Task: estimate the DFT-r2SCAN result for Au4Zn5Al (C2/m).
Answer: elastic stiffness C46 -3.8 GPa

Q: What does r2SCAN+rVV10 give for La4IrPtSe2 (P2/m)?
A: The elastic stiffness C46 is 9.0 GPa.

Q: What does DFT-r2SCAN give for LaY2SnC (P4/mmm)?
A: The elastic stiffness C11 is 170 GPa, the elastic stiffness C12 is 44.0 GPa, the elastic stiffness C13 is 29.3 GPa, the elastic stiffness C33 is 157 GPa, the elastic stiffness C44 is 42.9 GPa and the elastic stiffness C66 is 69.0 GPa.

Task: estimate the r2SCAN+rVV10 result for AsP3 (Pm).
Answer: elastic stiffness C46 3.3 GPa

Task: estimate the DFT-r2SCAN result for Ba2Mg3Zn2 (C2/m).
Answer: elastic stiffness C11 41.4 GPa, elastic stiffness C12 25.3 GPa, elastic stiffness C13 13.7 GPa, elastic stiffness C22 37.7 GPa, elastic stiffness C23 22.5 GPa and elastic stiffness C33 37.8 GPa

Task: estimate the r2SCAN+rVV10 result for BaYAuTeSe2 (Cmcm) (remark: elastically unstable).
Answer: elastic stiffness C44 -16.2 GPa, elastic stiffness C55 22.0 GPa and elastic stiffness C66 32.3 GPa

Q: What does DFT-r2SCAN give for ScNiCu4 (F-43m)?
A: The elastic stiffness C11 is 213 GPa, the elastic stiffness C12 is 110 GPa and the elastic stiffness C44 is 52.8 GPa.

Q: What does DFT-r2SCAN give for CaY2Zn2 (Cmcm)?
A: The elastic stiffness C11 is 81.1 GPa, the elastic stiffness C12 is 33.6 GPa, the elastic stiffness C13 is 33.4 GPa, the elastic stiffness C22 is 92.3 GPa, the elastic stiffness C23 is 15.7 GPa and the elastic stiffness C33 is 82.2 GPa.

Q: What does DFT-r2SCAN give for CsH3Se2O8 (P21/c)?
A: The elastic stiffness C44 is 3.6 GPa, the elastic stiffness C55 is 4.0 GPa, the elastic stiffness C66 is 8.2 GPa, the elastic stiffness C15 is -0.8 GPa, the elastic stiffness C25 is -0.9 GPa and the elastic stiffness C35 is 0.1 GPa.

Q: What does DFT-r2SCAN give for La3Pd2Sn4 (C2/m)?
A: The elastic stiffness C46 is 3.1 GPa.

Task: estimate the DFT-r2SCAN result for Rh5IrPt2 (I4/mmm).
Answer: elastic stiffness C11 451 GPa, elastic stiffness C12 216 GPa, elastic stiffness C13 209 GPa, elastic stiffness C33 436 GPa, elastic stiffness C44 164 GPa and elastic stiffness C66 190 GPa

Q: What does DFT-r2SCAN give for Al7BN8 (Cm)?
A: The elastic stiffness C46 is 9.8 GPa.

Task: estimate the r2SCAN+rVV10 result for Th2CCl3 (C2/m).
Answer: elastic stiffness C46 3.8 GPa

Task: estimate the DFT-r2SCAN result for Y2MoCrC3 (Cm).
Answer: elastic stiffness C11 281 GPa, elastic stiffness C12 102 GPa, elastic stiffness C13 107 GPa, elastic stiffness C22 211 GPa, elastic stiffness C23 91.8 GPa and elastic stiffness C33 280 GPa

Q: What does DFT-r2SCAN give for Pt6InGe (P4/mmm)?
A: The elastic stiffness C11 is 286 GPa, the elastic stiffness C12 is 203 GPa, the elastic stiffness C13 is 187 GPa, the elastic stiffness C33 is 303 GPa, the elastic stiffness C44 is 75.1 GPa and the elastic stiffness C66 is 76.0 GPa.

Task: estimate the DFT-r2SCAN result for La2Co2Rh3B4 (Fmmm).
Answer: elastic stiffness C11 318 GPa, elastic stiffness C12 126 GPa, elastic stiffness C13 109 GPa, elastic stiffness C22 288 GPa, elastic stiffness C23 123 GPa and elastic stiffness C33 340 GPa